Compound, Symmetry, System, Functional, IP [eV]
I2 S1 Sb2 Se1, "Pmc21, no. 26", "two-dimensional crystal, layer number N = 1", PBE+D3(BJ), 6.04